Computed values

* Mn3Si in Fm-3m: PBEsol (remark: doubtful) net spin moment 0.3 Bohr magnetons per atom